DFT results

Calculations on trigonal Ba<sub>3</sub>Ga<sub>3</sub>Ge<sub>2</sub>NbO<sub>14</sub> in P321, No. 150 with r²SCAN yield a ΔE<sub>f</sub> of -2.55 eV atom⁻¹.
Calculations on monoclinic barium copper oxide BaCu<sub>2</sub>O<sub>4</sub> in C2/m, No. 12 with r2SCAN+rVV10 yield a ΔE<sub>f</sub> of -1.43 eV atom⁻¹.
With HSE, we obtain for CsScO2 in P63/mmc a ΔE<sub>f</sub> of -2.63 eV atom⁻¹.
Calculations on orthorhombic As<sub>4</sub>Ba<sub>2</sub>CuFePdZn in Pccm, No. 49 with r²SCAN yield a ΔE<sub>f</sub> of -0.72 eV atom⁻¹.
With r²SCAN, we obtain for trigonal Er<sub>2</sub>O<sub>2</sub>Se (erbium oxyselenide) in P-3m1, No. 164 a ΔE<sub>f</sub> of -3.48 eV atom⁻¹.
Calculations on monoclinic ordered Mg<sub>1.25</sub>Cd<sub>0.75</sub>HfO<sub>4</sub> in C2, No. 5 with r²SCAN yield a ΔE<sub>f</sub> of -2.93 eV atom⁻¹.
Calculations on Ag2MnGaSe4 in I-4 with r2SCAN+rVV10 yield a ΔE<sub>f</sub> of -0.47 eV atom⁻¹.
With r²SCAN, we obtain for Cu2O in I41/amd a ΔE<sub>f</sub> of -0.39 eV atom⁻¹. Experimentally, Cu2O (Pn-3m) has a formation enthalpy of -169 kJ/mol (298 K).
Calculations on tetragonal Hf-Pd-Pb compound HfPd<sub>5</sub>Pb<sub>2</sub> in I4/mmm, No. 139 with r²SCAN yield a ΔE<sub>f</sub> of -0.42 eV atom⁻¹.
Calculations on orthorhombic SrMnO<sub>3</sub> (strontium manganese trioxide) in Pnma, No. 62 with r²SCAN yield a ΔE<sub>f</sub> of -2.60 eV atom⁻¹.
With r²SCAN, we obtain for monoclinic Al<sub>2</sub>N<sub>4</sub>NaSn<sub>4</sub>Zr<sub>8</sub> in Pm, No. 6 a ΔE<sub>f</sub> of -1.01 eV atom⁻¹.
Calculations on trigonal BaCuSi<sub>2</sub>ThZn in P3m1, No. 156 with GGA-PBEsol yield a ΔE<sub>f</sub> of -0.51 eV atom⁻¹.
Calculations on CuGa15As15At in Cm with r2SCANh yield a ΔE<sub>f</sub> of -0.40 eV atom⁻¹.
Calculations on tetragonal Co-Ni-Os-Pt compound Co<sub>4</sub>Ni<sub>16</sub>OsPt<sub>19</sub> in I4, No. 79 with r²SCAN yield a ΔE<sub>f</sub> of -0.11 eV atom⁻¹.
Calculations on tetragonal yttrium titanium germanide YTiGe in P4/nmm, No. 129 with GGA-PBEsol yield a ΔE<sub>f</sub> of -0.76 eV atom⁻¹.
Calculations on Mg2TiRu2 in I4/mmm with r²SCAN yield a ΔE<sub>f</sub> of -0.31 eV atom⁻¹.